First-principles data

HSE06 run on Ir2CoZn [R3m] finished: computed electronic band gap = 0.0 eV
r2SCAN run on MgHgPb2S2Se2 [P2/m] finished: K0 = 54 GPa
HSE06 run on TaCoSi [F-43m, No. 216], tantalum-site vanadium, 1 in 8 finished: computed largest spacing between adjacent energy levels near the Fermi level = 1.777 eV, computed E_gap (HOMO-LUMO) = 1.777 eV
PBEsol run on DyOs2Si2 [I4/mmm] finished: lattice parameter a = 4.116 Å, length of lattice vector c = 9.655 Å
HSE06 run on LiZnCdGaSe4 [I-4, No. 82] finished: electron effective mass = 0.17 m0
HSE06 run on ZrPdIn2 [Cmcm, No. 63], (001) surface plane, 10.4 Å film finished: density of states within about 0.2 eV of the Fermi energy = 0.498 states/eV per atom
HSE06 run on ScNiC2 [P4/nmm, No. 129], (100) surface plane, 10.0 Å film finished: work function Φ = 3.5 eV
HISS+SOC run on SnPtO4 [Cmmm, No. 65], (010) surface plane, 13.2 Å film finished: computed electronic band gap = 1.4 eV
LDA run on ordered AlP0.75As0.25 [P3m1, No. 156] (remark: doubtful: it includes the strain energy of another functional's geometry) finished: enthalpy of formation = -0.6 eV atom⁻¹
MACE-MPA-0 (machine-learned potential) run on ordered BaSe1.5S0.5 [P1, No. 1], selenium-site arsenic (AsSe) (site 2 of 3), 1 in 18 finished: substitutional energy = 0.8 eV
r2SCAN run on CeTeCl [P4/nmm, No. 129] finished: density of states within about 0.2 eV of the Fermi energy = 1.792 states/eV per atom, spin polarization near the Fermi level = 100 %, maximum local spin moment = 1.006 μ_B
DSH run on orthorhombic CsPbCl3 [Pnma, No. 62], lead-site aluminum (AlPb), 25% Al finished: computed E_gap (HOMO-LUMO) = 0.000 eV